initially bare monoclinic HfO2(-111), then modified (O replaced by 2 F: 3.1 per nm²), recoil ejection of Hf from the surface, kick along the outward normal to the Hf atom, which has 4 Hf-O and 3 Hf-F bonds to the surface and lies 1.78 Å below the highest atom, 1.31 nm² cell at 0 K, one trajectory after a recoil of 23.71 eV, the departing fragment being the kicked atoms with any ligands that hung on them, less any that have broken away; r²SCAN molecular dynamics; force pulling the departing fragment back (at 120.14 fs) 0.24 eV/Å; force pulling the departing fragment back (at 169.47 fs) -1.16 eV/Å; force pulling the departing fragment back (at 212.8 fs) 0.28 eV/Å; force pulling the departing fragment back (at 254.72 fs) 5.56 eV/Å